First-principles data

individual Mo atom on an uncovered TiC(100) substrate by r2SCAN+rVV10 → distance to the nearest C atom (at its lowest site) 1.95 Å, height above the clean surface's outermost atom (at its lowest site) 1.61 Å, Bader charge (at its lowest site) 0.57 e, magnitude of its Hirshfeld spin moment (at its lowest site) 0.00 μB